Q: What does PBEsol give for Fe4CoPd5 (space group P4/mmm)?
A: The density is 10.33 g/cm³, the mean distance to the nearest neighbour is 2.638 Å, the lattice constant a is 2.653 Å, the lattice constant c is 18.61 Å and the mean distance from the Pd site to its 12 nearest neighbours is 2.646 Å.

Q: What does PBEsol give for trigonal Cd6SSe5 (space group P3m1, no. 156)?
A: The energy of formation is -0.58 eV/atom.